Pdᵢ migration in Ta (Im3̄m, no. 229) was studied in PBEsol on r2SCAN geometries (remark: the same calculation in r2SCAN missed its lab check), where its energy of the highest saddle above the substitutional guest equals 4.51 eV.